Q: What does r²SCAN give for KLuTe4 (space group P4/nbm)?
A: The elastic constant C33 is 36.69 GPa, the elastic constant C44 is 12.12 GPa, the Poisson's ratio (Hill average) is 0.246, the longitudinal speed of sound in a polycrystal is 3.018 km/s, the transverse speed of sound in a polycrystal is 1.753 km/s and the elastic Debye temperature is 179.4 K.

Task: estimate the HSE result for AlZnNi₄Ti₂ (space group P3̄m1) (lattice parameters set to Hf₂Ni₄ZnAl values).
Answer: elastic constant C33 150.0 GPa, elastic constant C44 2.44 GPa, Poisson's ratio (Hill average) 0.446, longitudinal speed of sound in a polycrystal 4.470 km/s, transverse speed of sound in a polycrystal 1.399 km/s and elastic Debye temperature 195.7 K

Task: estimate the r²SCAN result for In₂YNaI₆ (space group R3).
Answer: elastic constant C33 14.79 GPa, elastic constant C44 5.91 GPa, Poisson's ratio (Hill average) 0.359, longitudinal speed of sound in a polycrystal 2.114 km/s, transverse speed of sound in a polycrystal 0.992 km/s and elastic Debye temperature 94.78 K

Q: What does N12 give for TlKBr₂ (space group R3̄m) (lattice parameters set to KTlI₂ values)?
A: The elastic constant C33 is 12.25 GPa, the elastic constant C44 is 2.75 GPa, the Poisson's ratio (Hill average) is 0.214, the longitudinal speed of sound in a polycrystal is 1.596 km/s, the transverse speed of sound in a polycrystal is 0.962 km/s and the elastic Debye temperature is 89.33 K.